Simulation summary

- rhombohedral TaLu6O12 (R-3, No. 148): r2SCAN meta-GGA (remark: doubtful: the average over energy may be far from the value at the Fermi level itself, and can even change the other way) density of states within about 0.4 eV of the Fermi level 0.489 states/eV per atom
- monoclinic AgNiPt8 (P2/m, No. 10): optPBE-vdW density of states within about 0.4 eV of the Fermi level 1.417 states/eV per atom, spin polarisation near the Fermi level -11.48 %, largest spin moment on one atom 0.746 μB, energy of mixing from Pt4Ni and Pt4Ag in the R-3m structure 26.79 meV/atom
- CsCl-type RuTi: DFT (PBEsol) density of states within about 0.4 eV of the Fermi level 0.289 states/eV per atom, shear modulus (Hill average) 115.8 GPa, Young's modulus (Hill average) 298.3 GPa, elastic constant C11 446.0 GPa, elastic constant C12 128.4 GPa, elastic constant C44 93.58 GPa
- α-Cr: HSE06 hybrid DFT density of states within about 0.4 eV of the Fermi level 0.409 states/eV per atom